Simulation summary

formula, symmetry, method, density of electronic states g(E) within roughly 0.2 eV on either side of the Fermi level [states/eV per atom], Fermi-surface average of v_F [10⁵ m/s]
Ni2AuPb, P4/mmm, rSCAN, 0.494, 4.446
Ti2N, R-3m, GGA-PBEsol, 0.790, 3.110